{"formula": "trigonal ordered Mo0.5W0.5Te2", "sg": "P-3m1, No. 164", "case": "2:2 superlattice", "xc": "rMGGAC", "theoretical band gap Eg [eV]": 0.90}